Computed values

We ran rev-vdW-DF2//r2SCAN+rVV10 on NF₃ adsorbed on dehydrated a-SiO₂ with strained, exposed Si sites and a free OH density of 1.4 nm⁻² (coverage 0.69 per nm², reacted: split into NOF (with O from the surface, unbound) and 2 × F (on Si), 2 F-N bonds opened) (remark: the same calculation in r2SCAN+rVV10 missed its lab check; one small patch, and a learned potential made the glass; the surface is metastable, as it has a lower form; other products may be lower) and found that its reactive chemisorption energy, gas-phase reference (negative = exothermic) is -5.13 eV.

When trifluoroacetylacetone (enol) adsorbed on hydroxylated monoclinic ZrO2(-111), with 4.5 bridging OH per nm² (coverage 0.75 per nm², reacted: split into C5H4O2F3 (on Zr) and H (on O), 1 O-H bond opened) is calculated with HSE06-D3//r2SCAN+rVV10 (remark: not checked against measurements; other products may be lower), the reactive chemisorption energy, gas-phase reference (negative = exothermic) is -1.89 eV.

We ran r2SCAN+rVV10 on CF₃COOH on 2×1-reconstructed Si₀.₅Ge₀.₅(100) with both atoms of each dimer capped by one H (coverage 0.82 per nm², reacted: C2H2O2F3 (with H from the surface, on Si)) (remark: not checked against measurements; one random arrangement of the alloy; other products may be lower) and found that its reactive chemisorption energy, gas-phase reference (negative = exothermic) is -1.54 eV.

We ran HSE06-D3//r2SCAN+rVV10 on HF on a GaN(0001) slab with NH₂ on three out of four top Ga atoms and NH₃ on the others (coverage 0.95 per nm², reacted: split into F (on Ga) and H (on N), 1 F-H bond opened) (remark: not checked against measurements; the slab has an unscreened polarization field; other products may be lower) and found that its reactive chemisorption energy, gas-phase reference (negative = exothermic) is -1.30 eV.

When NF₃ on the Si(100)-(2×1):Cl surface, one Cl on every dimer atom (coverage 0.85 per nm², reacted: split into N (on Si) and 3 × F (on Si), 3 F-N bonds opened) is calculated with r2SCAN+rVV10 (remark: not checked against measurements; other products may be lower), the reactive chemisorption energy, gas-phase reference (negative = exothermic) is -9.54 eV.

When HCl adsorbed at the bare (0001) face of β-Si₃N₄ (coverage 0.67 per nm², reacted: split into Cl (on Si) and H (on N), 1 Cl-H bond opened) is calculated with rev-vdW-DF2//r2SCAN+rVV10 (remark: not checked against measurements; the surface is metastable, as it has a lower form; other products may be lower), the reactive chemisorption energy, gas-phase reference (negative = exothermic) is -3.36 eV.

When SnCl4 adsorbed on TiN(111), with a full layer of NH in the places of the next N (coverage 1.08 per nm², reacted: split into SnCl3 (unbound) and Cl (on Ti), 1 Sn-Cl bond opened) is calculated with r2SCAN+rVV10 (remark: not checked against measurements; an idealized termination; other products may be lower), the reactive chemisorption energy, gas-phase reference (negative = exothermic) is -2.28 eV.

We ran rev-vdW-DF2//r2SCAN+rVV10 on SiCl₄/hydroxylated m-HfO₂(-111), OH density 2.3 nm⁻² terminal and 2.3 nm⁻² bridging (coverage 0.76 per nm², reacted: split into SiCl3 (on Hf and O) and Cl (on Hf), 1 Si-Cl bond opened) (remark: not checked against measurements; other products may be lower) and found that its reactive chemisorption energy, gas-phase reference (negative = exothermic) is -2.24 eV.

When O₃ on Ru(0001) precovered with 0.25 ML O in hcp sites, (2×2) cell (coverage 0.99 per nm², reacted: split into O (on Ru) and O2 (on Ru), 1 O-O bond opened) is calculated with r2SCAN+rVV10 (remark: not checked against measurements; other products may be lower), the reactive chemisorption energy, gas-phase reference (negative = exothermic) is -6.36 eV.

When ClF3 adsorbed on amorphous Al2O3 with 7.2 OH per nm² (coverage 0.90 per nm², reacted: split into OFCl (with O from the surface, unbound) and 2 × F (on Al), 2 Cl-F bonds opened) is calculated with ωB97M-V//r2SCAN+rVV10 (remark: not checked against measurements; one small patch, and a learned potential made the glass; the surface is metastable, as it has a lower form; other products may be lower), the reactive chemisorption energy, gas-phase reference (negative = exothermic) is -2.71 eV.

We ran rev-vdW-DF2 on adsorbed AsH₃ on clean RuAl(110) (coverage 1.00 per nm², reacted: split into AsH (on Al and Ru) and 2 × H (on Ru), 2 As-H bonds opened) (remark: the same calculation in r2SCAN+rVV10 missed its lab check; other products may be lower) and found that its reactive chemisorption energy, gas-phase reference (negative = exothermic) is -3.27 eV.

When InMe3 adsorbed on bare Ge(100), with buckled dimers (p(2×2)) (coverage 0.78 per nm², reacted: split into InC2H6 (on Ge) and CH3 (on Ge), 1 In-C bond opened) is calculated with rev-vdW-DF2//r2SCAN+rVV10 (remark: the same calculation in r2SCAN+rVV10 missed its lab check), the reactive chemisorption energy, gas-phase reference (negative = exothermic) is -2.03 eV.